{"compound": "near-interface regular oxygen atom, a-SiO2 on a-InGaZnO4", "system": "5.6 Å into the amorphous SiO2 from interface 1, total charge +1, reaction: O-H → H on another O, sought towards the channel's middle", "method": "r2SCAN + harmonic transition-state theory", "remark": "one path at one site in one model; the products have a lower arrangement; only H's modes are counted; no tunnelling; not checked against measurements", "reverse-rate isotope ratio, H over D, at T = 125 °C": 3.4, "reverse-rate isotope ratio, H over D, at T = 400 °C": 2.2}
{"compound": "Si DB with Si_2O backbonding near the interface of HfO2/SiO2/Si(001)", "system": "0.5 Å into the Si from interface 4, the lower (001) face of Si against SiO2, total charge 0, reaction: Si-H + H2S → Si-SH + H2", "method": "r2SCAN + harmonic transition-state theory", "remark": "one path at one site in one model; the products have a lower arrangement; only H's modes are counted; no tunnelling; not checked against measurements", "reverse-rate isotope ratio, H over D, at T = 125 °C": 1.8, "reverse-rate isotope ratio, H over D, at T = 400 °C": 1.6}
{"compound": "a Ge dangling bond (backed by two Si and one Ge) near the interface of SiO2 on relaxed Si0.75Ge0.25(001)", "system": "0.9 Å into the Si0.75Ge0.25 from interface 1, total charge +1, reaction: Ge-H + H on an anion → bare Ge + H2", "method": "r2SCAN + harmonic transition-state theory", "remark": "one path at one site in one model; only H's modes are counted; no tunnelling; the same calculation in HSE06 missed its lab check", "reverse-rate isotope ratio, H over D, at T = 125 °C": 2.0, "reverse-rate isotope ratio, H over D, at T = 400 °C": 2.0}
{"compound": "Si4O5N2 layer on Si(001)", "system": "Si dangling bond (backed by three Si, a centre of the Pb family) near the interface, 0.9 Å into the Si from interface 1, total charge +1, reaction: among the atoms of Si-H + H in a bond of the channel, a step that breaks Si-H and Si-H and forms Si-Si and H-H", "method": "r2SCAN + harmonic transition-state theory", "remark": "one path at one site in one model; a more direct path may be much lower; the end is hardly a minimum; the end differs between HSE06 and r2SCAN; a lower spin state wasn't relaxed; only H's modes are counted; no tunnelling; the same calculation in HSE06 missed its lab check", "reverse-rate isotope ratio, H over D, at T = 125 °C": 1.5, "reverse-rate isotope ratio, H over D, at T = 400 °C": 1.5}
{"compound": "unsaturated Ga bond with As_2O back-bonds near the interface of Al2O3 on cation-terminated In0.5Ga0.5As(001)", "system": "0.5 Å into the In0.5Ga0.5As from interface 2, the lower cation-terminated (001) face of In0.5Ga0.5As against Al2O3, total charge 0, reaction: Ga-H → bare Ga + H in a nearby bond", "method": "r2SCAN + harmonic transition-state theory", "remark": "one path at one site in one model; the bonds that change differ from those named; the products have a lower arrangement; only H's modes are counted, with one too many at the saddle; no tunnelling; not checked against measurements", "reverse-rate isotope ratio, H over D, at T = 125 °C": 1.7, "reverse-rate isotope ratio, H over D, at T = 400 °C": 1.3}
{"compound": "SiO2 layer on Si(001)", "system": "Si dangling bond (backed by three Si, a centre of the Pb family) near the interface, 0.9 Å into the Si from interface 1, total charge +1, reaction: Si-H + H on an anion → bare Si + H2", "method": "r2SCAN + harmonic transition-state theory", "remark": "one path at one site in one model; the H2 is bound to the site; may include a change elsewhere in the stack; only H's modes are counted; no tunnelling; the same calculation in HSE06 missed its lab check", "reverse-rate isotope ratio, H over D, at T = 125 °C": 2.1, "reverse-rate isotope ratio, H over D, at T = 400 °C": 1.9}
{"compound": "a regular Ge-Ge bond near the interface of GeO2 on Ge(001)", "system": "1.1 Å into the Ge from interface 1, total charge +1, reaction: Ge-H-Ge → Ge-Ge + H on a nearby anion", "method": "r2SCAN + harmonic transition-state theory", "remark": "one path at one site in one model; more than one step, with one saddle converged; the products have a lower arrangement; only H's modes are counted; no tunnelling; not checked against measurements", "reverse-rate isotope ratio, H over D, at T = 125 °C": 5.2, "reverse-rate isotope ratio, H over D, at T = 400 °C": 2.6}
{"compound": "undercoordinated C atom with three Si neighbours near the interface of 4H-SiC/SiO2 on the polar faces of the 4H-SiC", "system": "0.8 Å into the 4H-SiC from interface 2, the C face, (000-1), of 4H-SiC against SiO2, total charge 0, reaction: C• + H2O → C-OH + H", "method": "r2SCAN + harmonic transition-state theory", "remark": "one path at one site in one model; the released atom ends up bonded, not free; an end point may not be fully relaxed; only H's modes are counted; no tunnelling; not checked against measurements", "reverse-rate isotope ratio, H over D, at T = 125 °C": 4.3, "reverse-rate isotope ratio, H over D, at T = 400 °C": 2.3}